Simulation summary

* MnCuGe in No. 63: r2SCAN meta-GGA G-modulus 44 GPa, Young's modulus E 114 GPa